ordered Ba0.8Sr0.2Zn (110) in P4/mmm, film thickness 11.2 Å; LDA; WF: 1.53 eV
Sc2Ag3 (110) in I4/mmm, film thickness 7.4 Å; LDA; DOS within ~0.2 eV of EF: 1.005 states/eV per atom
Cu5In (10-10) in P-62m, film thickness 7.9 Å; SG4; WF: 4.42 eV
Mn2CoAl in F-43m, Rh dopant on a Co site, 1 of 8 replaced; TM (remark: doubtful: it includes the strain energy of another functional's geometry); ΔE_sub: -0.64 eV
Y4Ru3Ni (100) in I4/mmm, film thickness 11.9 Å; HSE06 (remark: doubtful: it includes the strain energy of another functional's geometry); surface energy per unit area: 1.61 J m-2
FePt3Ni4 in Immm; EAM (force field) (remark: without LO-TO splitting); highest phonon wavenumber at q = 0 (without LO–TO splitting): 264 cm^-1
Ag2Se (silver selenide) in Pnma, (010)-oriented surface, film thickness 7.2 Å; HISS+SOC (remark: doubtful: it includes the strain energy of another functional's geometry); surface energy per unit area: 0.34 J m-2
InGaNSb (100) in Pmn21, film thickness 7.6 Å; HISS (remark: doubtful: this k-mesh is coarse for a metal); ionisation energy: 5.47 eV
Zr3GaSe in Cmcm; GGA-PBEsol; DOS within ~0.4 eV of EF: 0.709 states/eV per atom; Voigt–Reuss–Hill shear modulus: 33.76 GPa; polycrystalline Young's modulus (Hill): 92.46 GPa; max. Γ phonon freq. (computed cell): 350.1 cm^-1; νH: 0.369; isotropic aggregate VP: 4.884 km s⁻¹
Ni6Ge2Si (10-10) in P-62m, film thickness 16.7 Å; LDA; calculated band-gap energy: 0.00 eV
Hf4SnC2Bi in P-6m2, Ga dopant on a Sn site, 1 of 4 replaced; LDA; DOS within ~0.4 eV of EF: 0.399 states/eV per atom
Y4SiSeS2 in P2/m, neutral S vacancy (site 1 of 2), 32-atom cell; GGA-PBEsol; DOS within ~0.4 eV of EF: 0.350 states/eV per atom
LaAuIn5 in P4/mmm, Pb substituting for In (12-fold site), 1 in 20; r²SCAN (remark: doubtful); ΔE_sub: 0.14 eV
Sc4RhPd2Ga in R-3m; GGA-PBEsol; ΔHf: -0.86 eV per atom
NbCuSe2 in P63mc, neutral Cu self-interstitial, simulation box of 32 atoms; rVV10; DOS within ~0.4 eV of EF: 0.242 states/eV per atom
SrRuNiSi2 (100) in I-4m2, film thickness 8.0 Å; r²SCAN; WF: 3.86 eV
LaY4Al5 in P4/mmm, neutral Y-site vacancy (site 2 of 2), simulation box of 40 atoms; LDA; DOS within ~0.4 eV of EF: 0.592 states/eV per atom
CuCo2As2O8 in P-1; r²SCAN+rVV10; net magnetic moment μ: 0.54 μ_B/atom
Mg4SnSb in P4/mmm; PET-OMat-S (machine-learned potential); C44: 1.82 GPa; νH: 0.467; isotropic aggregate VP: 3.439 km s⁻¹; speed of sound (shear waves, polycrystal): 0.862 km s⁻¹; Debye temperature from elastic constants: 97.51 K
CsReF6 in R-3, Br dopant on a F site, 1 of 18 replaced; LDA; total spin moment ms of the cell: 6 μB; largest local spin magnetic moment μ_spin: 1.493 μB
ScTe2 in C2/m; r²SCAN+SOC; DOS within ~0.4 eV of EF: 0.317 states/eV per atom
W3Si4 (100) in I4/mmm, film thickness 7.9 Å; v2-sregTM; DOS within ~0.2 eV of EF: 0.544 states/eV per atom
LaCoSb2 in P4/nmm; HISS; calculated band-gap energy: 0.00 eV
rock-salt indium arsenide in Fm-3m; vdW-DF-cx; DOS within ~0.2 eV of EF: 0.602 states/eV per atom; Fermi-surface average of vF: 8.072 10⁵ m/s